Calculations on the band of the O-H stretch of hydrogen-bonded OH bonded to Ge (the higher in wavenumber of 2 such; one mode per cell) at the reacting site before the step Ge-O-H* + Hf(NMe2)4 → Ge-O-Hf(NMe2)3* + HNMe2 (earlier: GeCl4 binds at O-H and loses Cl as HCl, then H2O replaces the grafted group's Cl with OH, releasing HCl (three times)) on SiO2(101) (α-cristobalite, 4.9 single silanols/nm²) (1.6 nm² per periodic cell) with PBEsol (remark: not checked against measurements; rough, from few k-points) yield an IIR per cell (in-plane, x + y) of 1600 km/mol.
Calculations on the Sc–Sn complex (ScHf–SnHf) in monoclinic HfO2 (charge 0, spin 1/2, about C1 symmetry, nucleus: O with 2 Hf at 2.02 to 2.10 Å and 1 Sc at 2.05 Å, 2.76 Å from the atom with the most spin) with HSE06 yield a ¹⁷O isotropic hyperfine coupling constant of -5.62 MHz, a ¹⁷O anisotropic HFCC A_aniso (A∥ = A_iso + 2A_aniso) of -5.40 MHz, a ¹⁷O NQCC of 0.68 MHz, a ηQ of 0.33, a N↑ − N↓ in the atom's Voronoi cell of 0.030 electrons and a s-orbital spin population in the atom's PAW sphere of 0.001 electrons.
Calculations on gaseous Si(NMe2)2 (name: bis(dimethylamido)silicon) with binary-encounter-Bethe (BEB) theory on G0W0 levels//ωB97X-D3(BJ) (remark: this method missed its lab check) yield a peak value of the total electron ionisation cross-section Q_ion of 20.9 Å².
With HISS, we obtain for Y on Zr's site in ZrSiO4 (space group I41/amd) (net spin 2 μB at charge +1 and 1 μB at charge 0) (remark: such values missed their lab check) an effective phonon energy at charge +1, +1/0 configuration coordinate of 38 meV, a Franck–Condon shift dFC in charge state 0, from the geometry of charge state +1 of 1.56 eV, a Huang–Rhys factor on the q = 0 potential energy surface, starting from the q = +1 structure of 32, an effective phonon energy at charge 0, +1/0 configuration coordinate of 44 meV and a FWHM at 0 K of the luminescence from electron capture by a centre of charge +1 of 0.67 eV.
Calculations on C2H6 adsorbed on bare θ-TaN(0001), ending in Ta (coverage 1.12 per nm², intact) with r2SCAN+rVV10 (remark: this method missed its lab check; the surface is metastable, as it has a lower form) yield a binding energy to the surface (negative if bound) of -0.28 eV.
Calculations on one He atom in a-Sc2O3 (at one cell's bottleneck, in a ring of 5 Sc and 5 O atoms, centred 1.62 Å from the nearest atom of the undisturbed glass, closest contact He to O 2.03 Å, at the transition state) with r2SCAN+rVV10 (remark: a learned potential made the glass; bonds of the glass change) yield a highest harmonic normal-mode frequency of the gas species with the glass network fixed of 720 cm^-1 and a 2nd highest guest harmonic frequency in the frozen-host approximation of 580 cm^-1.
With r2SCAN, we obtain for polar o-HfO2 with 6.25% of the cations replaced by Y and 1.56% of the O sites left vacant as compensation ((001)-oriented film at -1% biaxial strain, single Hf30Y2O63 special quasirandom structure, lowest unconstrained polarization-switching path found for 32 formula units) (remark: not checked against measurements; the path passes a structure below both polar states) a ferroelectric switching energy barrier of 32.0 meV per formula unit.
Calculations on a Zn atom (neighbours O at 1.99, 2.05, 2.06 and 2.07 Å; H at 1.82 Å; nearest metal Zn at 2.89 Å; 1.82 Å from the defect) at interstitial H (charge -1; as H on metal; nearest metals Zn at 1.8 Å, In at 2.0 Å, Zn at 2.8 Å, Zn at 3.0 Å and In at 3.0 Å) in amorphous In-Zn oxide (In:Zn = 1:2) with r2SCAN (remark: not checked against measurements; a learned potential made the glass; usually not the lowest form at this charge; without the cell's charged background, about 0.2 eV higher per unit of positive charge; with the core hole its sign may differ) yield an initial-state contribution to the Zn 1s binding energy shift from the average over Zn atoms in the defect-free film of -0.12 eV and an initial-state Zn 1s core-level binding energy shift relative to the same atom in the defect-free structure of -0.10 eV.